Mg segregant at the Al-terminated Cu(111)/α-Al2O3(0001) coincidence interface, 0.72 nm² of interface per solute atom, surface cell ratio 13:4, relative rotation 13.9°, residual Al2O3 strain -4.2% / -4.2% by r2SCAN meta-GGA (remark: this method missed its lab check; an idealized interface, with no sites tried inside the Al2O3; the cell's two interfaces act on each other across the thin layer; the fracture surfaces are metastable) => Rice-Wang change in the work of separation per solute atom (negative if embrittling) (solute on the Cu fracture surface) 1.37 eV, change in the work of separation per area (solute on the Cu fracture surface) 0.30 J/m²